Calculated properties

Crystal & Symmetry & Case & observed & Theory & Remark & γ$_{surf}$ [J m-2] \\
\hline
ordered GaP$_{0.8}$Sb$_{0.2}$(1 0 0) & Imm2 & d$_{slab}$ = 6.0 Å & - & GGA-PBE & - & 0.67 \\
C54 TiSi2 & Fddd & (001) surface, 10.6 Å film & - & AM05 & doubtful: it includes the strain energy of another functional's geometry & 2.21 \\
T2-MgAl$_2$C$_2$(10-11) & - & d$_{slab}$ = 5.2 Å & - & PET-MAD-S 1.6+D3(BJ) (machine-learned potential) & - & 1.78 \\
CrWB$_2$(0 1 0) & Amm2 & d$_{slab}$ = 7.6 Å & - & LDA & doubtful & 4.42 \\
BiAuO$_3$(0 1 0) & Ama2 & d$_{slab}$ = 6.6 Å & - & SevenNet-l3i5 (machine-learned potential) & - & 0.58 \\
CaF$_2$(1 1 1) & Fm-3m & d$_{slab}$ = 12.5 Å & surface energy 0.45 J/m² (single crystal, (111) face, low temperature, cleavage) & SevenNet-l3i5 (machine-learned potential) & - & 0.38 \\
orthorhombic tridymite (SiO2) & C2221 & (110) surface, 4.4 Å film & SiO2 (phase not stated): mean surface energy 0.3 J/m² & GGA-PBE & - & 0.51 \\
L12 Pd3Sn & Pm-3m & (111) surface, 11.5 Å film & - & LDA & doubtful: it includes the strain energy of another functional's geometry & 1.56 \\
CoNiSi$_4$(11-20) & R-3m & d$_{slab}$ = 3.8 Å & - & revPBE & doubtful: it includes the strain energy of another functional's geometry & 1.39 \\
monoclinic ZrO$_2$(0 0 1) & P2$_1$/c & d$_{slab}$ = 7.8 Å & ZrO2 (monoclinic, P21/c): mean surface energy 2.9 J/m² (surface enthalpy, hydrated surface, averaged over facets, calorimetry on nanoparticles) & MACE-MPA-0+D3(BJ) (machine-learned potential) & - & 1.41 \\
HfZrO4 & P21 & (001) surface, 15.6 Å film & - & SevenNet-l3i5 (machine-learned potential) & - & 1.90 \\
AuAg(10-11) & R-3m & d$_{slab}$ = 5.0 Å & - & GGA-PBE & - & 0.81 \\
Si$_5$CGe$_4$(11-20) & R3m & d$_{slab}$ = 5.6 Å & - & PET-OMAD-S (machine-learned potential) & - & 0.87 \\
MnCoPdNi(1 1 0) & Pmm2 & d$_{slab}$ = 8.5 Å & - & MACE-MPA-0 (machine-learned potential) & - & 1.54 \\
L12 AuAg3 & Pm-3m & (111) surface, 4.8 Å film & - & GGA-PBE & - & 0.74 \\
Ti2CS & P63/mmc & (11-20) surface, 7.9 Å film & - & r²SCAN & - & 2.36 \\
ordered ZnSe$_{0.8}$Te$_{0.2}$(1 0 0) & I-4m2 & d$_{slab}$ = 6.2 Å & - & LDA & doubtful: it includes the strain energy of another functional's geometry & 0.59 \\
chalcopyrite CuGaSe2 & I-42d & (110) surface, 4.0 Å film & - & GGA-PBE & - & 0.26 \\
ordered Hf$_{0.5}$Zr$_{0.5}$C(10-10) & R-3m & d$_{slab}$ = 4.7 Å & - & GGA-PBEsol & - & 4.24 \\
LiAlSi & P4/nmm & (001) surface, 13.2 Å film & - & r²SCAN+D3(BJ) & doubtful: it includes the strain energy of another functional's geometry & 0.57 \\
FeCo$_2$(0001) & P-3m1 & d$_{slab}$ = 6.2 Å & - & PW91 & doubtful: it includes the strain energy of another functional's geometry & 2.14 \\
CsCl-type FeAl(1 1 0) & - & d$_{slab}$ = 8.3 Å & - & GGA-PBEsol & - & 2.26 \\
TiNbC$_2$(1 1 0) & P4/mmm & d$_{slab}$ = 4.4 Å & - & GGA-PBE & doubtful: it includes the strain energy of another functional's geometry & 1.69 \\
Hf$_2$PtCu(1 1 0) & P4/mmm & d$_{slab}$ = 4.7 Å & - & optB88-vdW & doubtful: it includes the strain energy of another functional's geometry & 1.84 \\